SiOCH model surface of methylated a-SiO₂ (2.8 Si-CH₃/nm², 1.4 OH/nm²), reaction [C4H9O3P]H* + Ru(EtCp)2 → [C4H9O3P]Ru(EtCp)* + EtCpH (Ru(EtCp)2 = bis(ethylcyclopentadienyl)ruthenium) at a full inhibitor layer of butylphosphonic acid (bound by BuPO3H2 + OH* → PC4H10O3* + H2O; 0.7 per nm²), cell footprint 1.45 nm², gas pressure set to 10 Pa by transition-state theory on ωB97M-V//r2SCAN+rVV10 (remark: not checked against measurements; one patch of a glass that a learned potential made; the slab may have a lower form; with estimated vibrations) => log10 of the net turnover frequency in s⁻¹ at 150 °C, neglecting competing reactions -19.0, log10 of the net turnover frequency in s⁻¹ at 250 °C, neglecting competing reactions -15.6, log10 of the net turnover frequency in s⁻¹ at 350 °C, neglecting competing reactions -13.2